PBEsol on HSE06 geometries predicts that a nearest-neighbor Ga(Ge)–V(O) pair in argutite (germanium oxide) (charge 0, spin 1/2, about Cs symmetry, nucleus: Ge with 5 O at 1.86 to 1.93 Å, with the most spin) (remark: this charge is never the stable one) has a nuclear quadrupole coupling constant CQ of ⁷³Ge of -13.4 MHz and a site spin magnetisation (Voronoi-cell integration) of 0.310 electrons.
PBEsol on HSE06 geometries predicts that a nearest-neighbor Ge(Zr)–Mg(Zr) pair in baddeleyite (zirconium oxide) (charge -1, spin 1/2, about C1 symmetry, nucleus: Ge with 6 O at 1.85 to 2.04 Å, part of the defect, 1.85 Å from the atom with the most spin) (remark: this charge is never the stable one) has a nuclear quadrupole coupling constant CQ of ⁷³Ge of 10.0 MHz and a site spin magnetisation (Voronoi-cell integration) of -0.004 electrons.